Calculated properties

crystal; symmetry; case; theory; result
Ca2LuRuO6; C2/m; -; GGA-PBEsol; total magnetic moment per atom 0.30 μB/atom
Mg₃Cd₃Se₅Te; P3m1; -; GGA-PBEsol; calculated min. direct gap 0.467 eV
In2SnF6; C2/m; -; WC; ΔHf -2.12 eV/atom
In2Ga3AlAs6; P1; C2 order with 43% unlike pairs; GGA-PBEsol; atomic volume 24.5 Å³ per atom